Simulation summary

[GGA-PBEsol] Pd-Hg-Al compound PdHg2Al (space group Pm): energy of formation = -0.23 eV/atom
[PBE+D3] Br3I5Mg4 (space group Cm) (remark: doubtful: it includes the strain energy of another functional's geometry): energy of formation = -1.47 eV/atom
[SevenNet-l3i5+D3(BJ) (machine-learned potential)] Bi2SSeTe (space group R3m), nanosheet, layer number N = 1: energy of formation = -0.32 eV/atom
[PET-OMat-S (machine-learned potential)] Ba-Fe-Ni-Al compound BaFeNiAl9 (space group P-6m2): energy of formation = -0.37 eV/atom
[GGA-PBE] Ti-Mo-Al compound TiMoAl4 (space group P2/m): energy of formation = -0.31 eV/atom
[r²SCAN+D4] HLiO (space group P4/nmm) (remark: doubtful: it includes the strain energy of another functional's geometry): energy of formation = -1.70 eV/atom; vs measured: formation enthalpy = -484.93 kJ/mol (298.15 K)
[r2SCAN meta-GGA] Ca2InN (space group Cmcm): energy of formation = -0.84 eV/atom
[WC] Mg3S2Se2Zn (space group Fmm2) (remark: doubtful: it includes the strain energy of another functional's geometry): energy of formation = -1.16 eV/atom
[GGA-PBE] β-Pt2Si: energy of formation = -0.62 eV/atom; vs measured: Pt2Si (I4/mmm): formation enthalpy = -213.4 kJ/mol
[SevenNet-0 (machine-learned potential)] TiClF (space group P63/mmc): energy of formation = -2.02 eV/atom
[DFT-LDA] As5Ga6P (space group P3m1) (remark: doubtful: it includes the strain energy of another functional's geometry): energy of formation = -0.31 eV/atom
[GGA-PBEsol] strontium bromide (SrBr2) (space group Pnma) (remark: doubtful: it includes the strain energy of another functional's geometry): energy of formation = -2.30 eV/atom; vs measured: SrBr2 (P4/n): formation enthalpy = -717.6 kJ/mol (298 K)
[rVV10] NbS3SeSn (space group Cm): energy of formation = -0.73 eV/atom
[PET-OMAD-S (machine-learned potential)] In2Sb6Se6Te5S, sheet: energy of formation = -0.20 eV/atom
[WC] Mo-Mn compound MoMn (space group Cmmm) (remark: doubtful: it includes the strain energy of another functional's geometry): energy of formation = 0.12 eV/atom
[GGA-PBEsol] Mg2GeO4 (space group I-42d): energy of formation = -2.38 eV/atom
[optB88-vdW] Hf2SSe5Zr (space group Cm) (remark: doubtful: it includes the strain energy of another functional's geometry): energy of formation = -1.52 eV/atom
[GGA-PBE] Ti-Ta-Ru compound TiTaRu2 (space group P4/mmm): energy of formation = -0.54 eV/atom
[GGA-PBEsol] Y-Ni-Pd-Al compound Y3Ni2PdAl3 (space group P-6): energy of formation = -0.71 eV/atom
[PET-MAD-S 1.6 (machine-learned potential)] Li-Ru-In compound LiRuIn2 (space group Fm-3m): energy of formation = -0.22 eV/atom
[r2SCAN meta-GGA] K6Au2Si5Ge3 (space group Pm): energy of formation = -0.24 eV/atom
[SevenNet-l3i5 (machine-learned potential)] MgZnO2 (space group Pmn21): energy of formation = -2.04 eV/atom
[PET-OMAD-S (machine-learned potential)] Ag-Sn compound Ag3Sn (space group Pmmn): energy of formation = -0.05 eV/atom; vs measured: formation enthalpy = -16.7 kJ/mol (ε, 298 K, nominal composition Ag0.744Sn0.256, tin solution calorimetry)
[PET-OMat-S (machine-learned potential)] BiSbTe3 (space group R3m) (remark: doubtful: it includes the strain energy of another functional's geometry): energy of formation = -0.16 eV/atom
[PBE+D3(BJ)] MoSSe (space group P3m1): energy of formation = -0.84 eV/atom
[SevenNet-0 (machine-learned potential)] Na2PdH4 (space group I4/mmm): energy of formation = -0.29 eV/atom
[r²SCAN+D3(BJ)] C2LiNa3O6 (space group Cm) (remark: doubtful: it includes the strain energy of another functional's geometry): energy of formation = -1.89 eV/atom
[r2SCAN meta-GGA] Br6KP3Rb2Ti3 (space group P-62m) (remark: doubtful: it includes the strain energy of another functional's geometry): energy of formation = -1.25 eV/atom
[r2SCAN meta-GGA] Zr2V2S3Se5, sheet (remark: doubtful: it includes the strain energy of another functional's geometry): energy of formation = -1.21 eV/atom
[SevenNet-l3i5 (machine-learned potential)] indium gallium aluminum oxide (InGa2AlO6) (space group R3): energy of formation = -2.02 eV/atom
[GGA-PBE] tungsten hafnium oxide (WHfO4) (space group Pmmm): energy of formation = -2.62 eV/atom
[GGA-PBEsol] Ni-Cu-Zn compound Ni2CuZn (space group Fm-3m): energy of formation = -0.12 eV/atom